Q: What does rev-vdW-DF2 give for MoF6* → MoF5* + F* on Mo(111) (remark: the saddle is mainly another motion than the bond's breaking)?
A: The Mo-F distance in the transition state (breaking bond) is 2.20 Å, the magnitude of the transition state's imaginary frequency (rigid slab) is 41 cm-1, the net Bader charge on the adsorbate in the transition state is -1.78 e and the zero-point correction to the forward barrier is 0.01 eV.

Q: What does PBEsol + Kubo-Greenwood give for randomly distributed substitutional Pd on Si sites in palladium silicide (Pd2Si) [P-62m, #189] (mean over directions with stationary atoms, defect-to-lattice-site ratio 12.2:100, or 37% of the silicon positions) (remark: not checked against measurements; part may come from the host's own distortion; the lattice partly rebuilt itself on relaxing; a cell changed shape, which a film might not allow)?
A: The residual resistivity is 80.7 μΩ cm and the residual resistivity per defect concentration is 6.6 μΩ cm per % of sites.

Task: estimate the DFT (PBEsol) result for Pca2₁ Hf0.5Zr0.5O2 with 25% Ce on the cation sites (σ = 0, single SQS configuration, Hf12Zr12Ce8O64) (remark: not checked against measurements).
Answer: Hill bulk modulus 210 GPa and Hill shear modulus 87 GPa

Q: What does r2SCAN+rVV10 give for pyridine adsorbed on amorphous HfO2 with 6.7 OH per nm² (1.19 nm² cell) (remark: one patch of a glass that a learned potential made)?
A: The shortest distance from the molecule's N to the surface's Hf is 2.52 Å and the net Bader charge of the adsorbed molecule is 0.04 e.

Q: What does DFT-LDA give for polar orthorhombic HfO2 (space group 29) with cation-site Ba at 3.12% and compensating O vacancies on 1.56% of the O sublattice (one Hf31BaO63 quasi-random supercell as a single-domain (001) film, equibiaxial strain of -2%, Voigt axes set with 1 on the long axis and 3 on the polarization vector counted from the fluorite structure) (remark: not checked against measurements)?
A: The elastic constant C11 is 461 GPa, the elastic constant C22 is 382 GPa, the elastic constant C33 is 406 GPa, the elastic constant C23 is 144 GPa, the elastic constant C13 is 150 GPa and the elastic constant C12 is 201 GPa.

Task: estimate the r2SCAN+rVV10 result for the reaction Cl* + H* → HCl(g) (recombinative desorption) at an atom of a step's edge and a top atom bonded to it (C-Cl and Si-H) on otherwise H-terminated 4H-SiC(0001) with bilayer steps (periodic surface cell, 2.62 nm²) (remark: other bonds change too; the surface rearranged as it relaxed).
Answer: zero-point correction to the reaction energy (to the separated products) -0.10 eV

Task: estimate the DD-PBE0 on HSE06 geometries result for the V_{O} defect in zinc oxide (ZnO) (charge +1, spin 1/2, about C3v symmetry, nucleus: Zn with 3 O at 1.92 Å, 3.41 Å from the atom with the most spin) (remark: this charge is never the stable one).
Answer: quadrupole coupling eQVzz/h of ⁶⁷Zn 49.9 MHz and net spin on the atom (in its Voronoi cell) 0.133 electrons

Q: What does ωB97M(2)//PBE0-D3(BJ) give for the gas-phase reaction Si(OH)(OtBu)3 + HF → SiF(OH)(OtBu)2 + tBuOH (remark: not checked against measurements)?
A: The reaction enthalpy at 298 K is -34.3 kJ/mol.

Q: What does LAK give for α-gallium (r2SCAN-optimized geometry with lattice parameters a < c < b)?
A: The ballistic conductance per area (across the (111) plane) is 0.397 ×10¹⁵ S/m².

Q: What does r2SCAN-D4//ωB97X-D3(BJ) give for gaseous Mo(iPrCp)⁺ (triplet, rearranged, cation of: (isopropylcyclopentadienyl)molybdenum) (remark: the singlet is spin-contaminated, so the true gap is probably about twice this)?
A: The electronic energy of the singlet relative to the triplet is 0.38 eV.

Q: What does r2SCAN+rVV10 give for one triplet O2 molecule in hydrogenated amorphous carbon (a-C:H) with 36% H (modelled as C96H54) (at one cell's lowest site, centred 2.58 Å from the nearest atom of the undisturbed glass, closest contact O to H 2.51 Å, at rest) (remark: the glass is a bond-switching model; the search can miss sites where the gas takes an electron or reacts)?
A: The Bader charge of the molecule is -0.12 e, the share of the free molecule's spin that stays on it is 0.95, the bond length in the molecule is 1.238 Å, the largest displacement of an atom of the glass is 0.02 Å and the strain energy of the glass is 0.00 eV.

Task: estimate the r2SCAN ΔSCF on r2SCAN+rVV10 geometries result for a C atom (in C4H12NSi; bonded to 2 H, N and C; one of 2 alike) of the adsorbed product of the step Si-H* + SiH2(NEt2)2 → Si-SiH2(NEt2)* + HNEt2 on Si(100)-(2×1), with one H on each dimer atom (coverage 0.85 per nm²) (remark: its lab check passed, but had no case like this; the product may have lower forms).
Answer: core-level C 1s binding energy (from the vacuum level of the adsorbate-free surface, calibrated to one measured line) 290.53 eV

Task: estimate the hybrid DFT (HSE06) result for interstitial Cl in amorphous In-Ga-O with an In/Ga atomic ratio of 1/1 (site optimized at q = -1 to chloride, Cl bound to In neighbors at 2.59 Å, 2.60 Å and 2.78 Å, εF at the CBM, Cl chemical potential from ½Cl2) (remark: a learned potential made the glass; not checked against measurements; one site in one model).
Answer: formation energy (charge -1) -0.55 eV

Task: estimate the r2SCAN+rVV10 result for individual Pd atom on a free-standing 1H-WSe2 monolayer in which O occupies one Se site of the upper Se plane (adsorbed state for incidence from below).
Answer: Bader charge of Pd 0.06 e, Hirshfeld moment of Pd 0.00 μB, net spin moment 0 μB, shortest Pd-Se distance 2.41 Å and shortest Pd-W distance 2.92 Å

Q: What does r2SCAN+rVV10 give for the reaction aniline → NHPh* + H* (by N-H scission, opening one of the surface's Si-N bonds) on amorphous Si3N4 bearing 4.3 fluorine atoms and 4.3 NH groups per square nanometer (simulation cell cross-section 1.16 nm²) (remark: not checked against measurements; its edge-sharing tetrahedra may be unusually reactive; one patch of a glass that a learned potential made; the slab has a lower form)?
A: The reaction energy (from the separated reactants to the adsorbed products) is -1.26 eV.

Q: What does rev-vdW-DF2 give for CHC* dissociation into CH* and C* on the Si-terminated CoSi2(111) surface (remark: not checked against measurements; the surface itself rearranges)?
A: The reaction energy (each species adsorbed separately) is 1.46 eV.

Task: estimate the B3LYP-D4/C-PCM result for the first intermediate in the aqueous cleavage of the Si-O bond of Si(OH)2F-OSiH3 (a cluster model of SiO2) by NH2OH (by its O) (3 further explicit waters, etchant at 1 mol/L, associative path; at this point: adduct).
Answer: Si-O distance (bond to the leaving group) 1.673 Å

Q: What does hybrid DFT (HSE06) give for N on Al's site in wurtzite AlN [P63mc] (in its lowest form at each charge) (remark: not checked against measurements)?
A: The transition level above the valence band top at a hydrostatic volume change of -1.5% (+1/0) is 2.219 eV, the transition level above the valence band top at a hydrostatic volume change of +1.5% (+1/0) is 2.226 eV, the transition level above the valence band top at -2% biaxial strain in the (001) plane (+1/0) is 2.383 eV, the transition level above the valence band top at +2% biaxial strain in the (001) plane (+1/0) is 2.103 eV, the transition level above the valence band top at -1% strain under uniaxial stress along [100] in the most favourable orientation (+1/0) is 2.244 eV and the transition level above the valence band top at +1% strain under uniaxial stress along [100] in the most favourable orientation (+1/0) is 2.192 eV.

Q: What does r2SCAN+rVV10//rev-vdW-DF2 give for the reaction SiH3Cl* → SiH3* + Cl* on W(110) (remark: not checked against measurements)?
A: The reaction energy (each species adsorbed separately) is -0.86 eV.

Task: estimate the ωB97X-D3(BJ) result for gaseous MoH(SiHCl2)(CO)5.
Answer: dipole moment 2.56 D

Task: estimate the HSE06 on r2SCAN geometries result for an O atom (bonded to 2 Ga and 1 Zn; 2.72 Å from the defect) at interstitial H (charge -1; as H on metal; nearest metals Ga at 1.6 Å, Ga at 3.3 Å, Zn at 3.5 Å, Zn at 3.5 Å and Ga at 3.6 Å) in InGaZnO4 (amorphous, low density, 4.75 g/cm³) (remark: such values missed their lab check; a learned potential made the glass; usually not the lowest form at this charge; includes a lasting rearrangement of the glass).
Answer: quadrupole coupling C_Q of ¹⁷O 5.77 MHz

Task: estimate the r2SCAN with semicore states result for an O atom (bonded to 4 Zn at 1.91 to 2.14 Å) in a-InZnO (In:Zn = 1:3) (pristine, quenched model 4) (remark: such values missed their lab check; a learned potential made the glass).
Answer: quadrupole coupling C_Q of ¹⁷O 3.98 MHz

Task: estimate the r2SCAN on HSE06 geometries result for Au on Si's site in alpha-quartz SiO2 [P3221] (charge 0, spin 1/2, about C1 symmetry, nucleus: O with 2 Si at 1.61 to 1.63 Å, 2.46 Å from the atom with the most spin).
Answer: quadrupole coupling eQVzz/h of ¹⁷O -4.50 MHz and net spin on the atom (in its Voronoi cell) 0.043 electrons

Task: estimate the DD-PBE0 on r2SCAN geometries result for a single In interstitial in amorphous SiOₓ, x = 1.5 (+1 charge state, Fermi level at the middle of the gap, averaged over supercells using the most stable site in each) (remark: not checked against measurements; the glass is a bond-switching model).
Answer: solution energy (against a free In atom) -1.09 eV

Q: What does r2SCAN + Boltzmann transport with a constant mean free path give for B2 ScPd (r2SCAN-relaxed structure) (remark: this method missed its lab check)?
A: The apparent carrier density from the size of the mean Hall coefficient at 295 K is 13.4 ×10²² cm⁻³ and the Hall mobility at 295 K per nm of mean free path is 0.593 cm²/(V s).

Q: What does ωB97X-D3(BJ) give for gaseous TeOBr2⁻ (doublet, anion of: dibromooxotellurium)?
A: The Te-O distance is 1.799 Å, the Te-Br distance (center to ligand) is 2.719 Å, the Br-Te-Br angle is 167 degrees and the Br-Te-O angle is 96 degrees.

Task: estimate the DFT (r2SCAN) result for ruthenium at the coincidence-lattice interface between the (001) faces of Cu and TiN (A = 0.83 nm² per solute, coincidence lattice of 13:9 surface meshes, azimuthal rotation 33.7°, TiN strained by 1.5% and 1.5%) (remark: this method missed its lab check; an idealized interface, with no sites tried inside the TiN).
Answer: Rice-Wang change in the work of separation per solute atom (negative if embrittling) (solute on the Cu fracture surface) 1.36 eV and change in the work of separation per area (solute on the Cu fracture surface) 0.26 J/m²

Task: estimate the DD-PBE0 result for F_O in amorphous In-Ga-Zn-O (In:Ga:Zn = 3:2:1) (original site bonds O–Ga 1.82 Å, O–Zn 1.88 Å, O–In 2.14 Å, EF = E_CBM, chemical potentials from ½F2 and ½O2) (remark: a learned potential made the glass; not checked against measurements; one site in one model).
Answer: formation energy (charge +1) -0.59 eV and formation energy (charge -1) 0.44 eV

Q: What does LAK + Boltzmann transport with a constant mean free path give for BaPtSi3 [I4mm, #107] (r2SCAN-relaxed structure) (remark: the same calculation in r2SCAN missed its lab check)?
A: The apparent carrier density from the size of the mean Hall coefficient at 295 K is 3.70 ×10²² cm⁻³ and the Hall mobility at 295 K per nm of mean free path is 1.01 cm²/(V s).

Q: What does r2SCAN (VASP) give for silicon at a substitutional arsenic site at the extrinsic stacking fault on the (111) plane in gallium arsenide (GaAs) [F-43m, #216] (charge state -1)?
A: The Bader charge of Si (on the site nearest the fault plane) is -0.1 e, the shortest Si-Ga distance (on the site nearest the fault plane) is 2.377 Å, the displacement of Si off its site (on the site nearest the fault plane) is 0.00 Å, the Bader charge of Si (far from the fault) is -0.1 e, the shortest Si-Ga distance (far from the fault) is 2.376 Å and the displacement of Si off its site (far from the fault) is 0.00 Å.

Task: estimate the ωB97X-D3(BJ) result for the gas-phase reaction Si(CH3)3(NHSi(CH3)3) + SiH(OSiH3)3 → SiH(CH3)3 + Si(CH3)3(NHSi(OSiH3)3) (second reactant: a molecular model of a hydride; surface modeled: silica).
Answer: Si-N distance (reacting bond in the first reactant) 1.73 Å, Si-N Mayer bond order (reacting bond in the first reactant) 1.08, Hirshfeld charge on the Si at the reaction site in the first reactant 0.42 e, Si-H distance (reacting bond in the second reactant) 1.47 Å, Si-H Mayer bond order (reacting bond in the second reactant) 0.97 and Hirshfeld charge on the Si at the reaction site in the second reactant 0.56 e

Task: estimate the DFT (r2SCAN) result for In interstitial in a-Ru50Ta50 (inserted into the largest voids, then relaxed, average over sites) (remark: not checked against measurements; a learned potential made the glass).
Answer: solution energy (against bulk In) 0.93 eV